Calculated properties

Formula & Space group & Method & Shear elastic modulus [GPa] & Tensile modulus [GPa] & Poisson's ratio (μ) & Mass density [g/cm^3] & Bulk modulus [GPa] & Universal elastic anisotropy index & expt. \\
\hline
SmAuBi$_{2}$ & P4/nmm & r²SCAN+rVV10 & 23.6 & 63.9 & 0.35 & 12.2 & 72.5 & 0.45 & - \\
BiTaO4 & Cm & DFT (r2SCAN) & 39.9 & 106 & 0.32 & 8.23 & 96.2 & 1.5 & BiTaO4 (phase not stated): density = 9.149 g/cm³ (from XRD lattice parameters) \\
Y3Au3Sb4 & I-43d & DFT (r2SCAN) & 42.5 & 109 & 0.29 & 9.18 & 86.2 & 0.01 & density = 9.35 g/cm³ (directly measured density) \\
IrMg$_{2}$Sc & #63 & DFT (r2SCAN) & 29.0 & 78.2 & 0.35 & 6.06 & 84.4 & 3.2 & - \\
Y$_{2}$BaS$_{4}$ & #63 & r²SCAN+rVV10 & 34.3 & 87.7 & 0.28 & 4.10 & 66.7 & 0.39 & Y2BaS4 (CaFe2O4 type, Pnma): density = 4.1 g/cm³ (pycnometry) \\
Rh$_{5}$MnSe$_{8}$ & #216 & DFT (r2SCAN) & 34.3 & 91.8 & 0.34 & 7.04 & 93.5 & 0.01 & - \\
BiLa$_{6}$As$_{3}$Te$_{2}$ & #12 & r²SCAN+rVV10 & 36.9 & 93.1 & 0.26 & 6.61 & 65.1 & 1.5 & - \\
AuPdSrBa & #38 & DFT (r2SCAN) & 17.9 & 46.4 & 0.30 & 7.24 & 37.7 & 0.30 & - \\